When the (110) surface of Zr5C2N3 (I4/mmm) (9.2 Å film) is calculated with r2SCAN, the surface energy is 1.54 J/m². We ran HSE06 on Y3ZnGa3Ge2(10-10) (#189) (film thickness 6.1 Å) (remark: doubtful: it includes the strain energy of another functional's geometry) and found that its surface energy is 1.03 J/m². We ran LDA on V2Sn(110) (#139) (film thickness 4.6 Å) (remark: doubtful: it includes the strain energy of another functional's geometry) and found that its surface energy is 1.70 J/m². When Ir2CoNi(100) (#119) (film thickness 5.4 Å) is calculated with MACE-MPA-0 (machine-learned potential), the surface energy is 2.54 J/m². When ScAuSi(11-20) (#187) (film thickness 6.3 Å) is calculated with LDA (remark: doubtful: it includes the strain energy of another functional's geometry), the surface energy is 1.80 J/m². When Sc3Ir2Ga4(110) (#12) (film thickness 7.8 Å) is calculated with PET-MAD-S 1.6 (machine-learned potential), the surface energy is 1.70 J/m². We ran MACE-MPA-0 (machine-learned potential) on the (001) surface of Ni2Cu (C2/c) (4.0 Å film) and found that its surface energy is 1.58 J/m². When OsGa2(001) (#70) (film thickness 8.7 Å) is calculated with HSE06 (remark: doubtful: it includes the strain energy of another functional's geometry), the surface energy is 2.10 J/m². We ran PBEsol on ScAgSnS3(010) (#63) (film thickness 13.7 Å) and found that its surface energy is 0.20 J/m². When Sc5Co4Ga(110) (#123) (film thickness 4.4 Å) is calculated with r2SCAN, the surface energy is 1.67 J/m². We ran PBEsol on CoPtNi2Si5(11-20) (#156) (film thickness 3.7 Å) and found that its surface energy is 1.62 J/m². When the (100) surface of Li2BaAs2 (I4/mmm) (9.0 Å film) is calculated with TM (remark: doubtful: it includes the strain energy of another functional's geometry), the surface energy is 0.91 J/m². When MgTl2SiTe4(100) (#121) (film thickness 16.7 Å) is calculated with TM (remark: doubtful: it includes the strain energy of another functional's geometry), the surface energy is 0.26 J/m². We ran PBEsol on La6ZnBi2(10-10) (#189) (film thickness 15.0 Å) and found that its surface energy is 0.91 J/m². We ran SevenNet-l3i5 (machine-learned potential) on CoFe2Se4(010) (#12) (film thickness 6.9 Å) and found that its surface energy is 0.50 J/m². When the (001) surface of Fe2Ir (Cmcm) (4.0 Å film) is calculated with HSE06 (remark: not the ground state; doubtful: it includes the strain energy of another functional's geometry), the surface energy is 1.25 J/m². We ran HSEsol+SOC on CoPt2Al4(0001) (#166) (film thickness 6.8 Å) (remark: doubtful: it includes the strain energy of another functional's geometry) and found that its surface energy is 1.68 J/m². When Fe3Al2(010) (#43) (film thickness 6.1 Å) is calculated with HISS (remark: doubtful: it includes the strain energy of another functional's geometry), the surface energy is 1.91 J/m². When SrRuPF(101) (#129) (film thickness 14.5 Å) is calculated with HSE06 (remark: doubtful: it includes the strain energy of another functional's geometry), the surface energy is 1.14 J/m². When Hf2CuGe2(100) (#12) (film thickness 8.9 Å) is calculated with HSE06 (remark: doubtful: it includes the strain energy of another functional's geometry), the surface energy is 1.96 J/m². We ran PBEsol on Y2Ge5(100) (#59) (film thickness 7.8 Å) and found that its surface energy is 1.05 J/m². We ran HSE06 on LaCo2Zn5(010) (#71) (film thickness 10.8 Å) (remark: doubtful: it includes the strain energy of another functional's geometry) and found that its surface energy is 1.16 J/m². We ran r²SCAN+rVV10 on Pt5Ni4(001) (#12) (film thickness 7.6 Å) and found that its surface energy is 2.50 J/m². When ordered Mg0.5Zn0.5La(110) (#123) (film thickness 5.3 Å) is calculated with HSE06 (remark: doubtful: it includes the strain energy of another functional's geometry), the surface energy is 0.83 J/m².